Computed values

| formula | symmetry | case | functional | remark | result |
|---|---|---|---|---|---|
| rhombohedral SrMg2Pt(11-20) surface | R3m, no. 160 | 6.9 Å thick film | r2SCAN+SOC | - | density of states within about 0.2 eV of the Fermi energy 0.490 states/eV per atom |
| Mg2MnSe3 | Imm2 | - | optPBE-vdW | not the ground state | net magnetization 0.83 Bohr magnetons per atom |
| trigonal Ga2Al4AsSb5 | P3m1, no. 156 | lead-on-aluminum substitution (PbAl) (site 2 of 4), 1/16 substitution | HSE06 hybrid DFT | doubtful: it includes the strain energy of another functional's geometry | substitution energy E_sub 1.59 eV |
| rhombohedral Sc2Au4ZnGa | R-3m, no. 166 | - | r2SCAN meta-GGA | - | formation energy from the elements -0.65 eV/atom |